Task: estimate the TPSS result for HfRuTi2O8 (space group C2/m).
Answer: total magnetic moment per atom 0.04 μB per atom